Simulation summary

RPBE predicts that Ti diffusion along the (10-11)[1-210] symmetric tilt grain boundary in hcp Ru (remark: the same calculation in r2SCAN missed its lab check) has a migration energy of the Ti–vacancy pair on Ru sites along [1$\bar{2}$10] of 1.66 eV and a migration energy of the Ti–vacancy pair on Ru sites along [10$\bar{1}$$\bar{2}$] of 2.31 eV.